Calculated properties

Calculations on Ga_As near the pseudomorphic In0.5Ga0.5As/InP(001) heterointerface (depth in In0.5Ga0.5As = 6.7 Å relative to interface 1, first-shell neighbours 2×Ga, 2×In) with TASK (remark: one site in one model; the same calculation in HSE06 missed its lab check) yield a 0/-1 trap level above the In0.5Ga0.5As valence band edge of 0.34 eV and a -1/-2 trap level above the In0.5Ga0.5As valence band edge of 0.74 eV.